Compound & Space group & Theory & Remark & Heat of formation [eV/atom] & experiment \\
\hline
tetragonal TiNbAl$_2$ & P4/mmm & r2SCAN & - & -0.4 & - \\
cubic WTa & Fd-3m & HSE06 & doubtful: it includes the strain energy of another functional's geometry & -0.1 & - \\
rhombohedral LaScP$_2$ & R-3m & LDA & doubtful: it includes the strain energy of another functional's geometry & -1.5 & - \\
tetragonal BaRuN & P4$_2$/mmc & HSE06 & doubtful: it includes the strain energy of another functional's geometry & -0.2 & - \\
MgInAlTe4 & I-4 & HSE06 & - & -0.7 & - \\
beta1-Cu3Al & Fm-3m & PET-OMAD-S (machine-learned potential) & - & -0.2 & Cu3Al (phase not stated): formation enthalpy = -16.8 kcal/mol (298 K) \\
tetragonal Ti$_4$MoAl$_3$ & I4/mmm & HSE06 & doubtful: it includes the strain energy of another functional's geometry & -0.4 & - \\
PbSi6C2Ge5 & R3m & LDA & - & 0.3 & - \\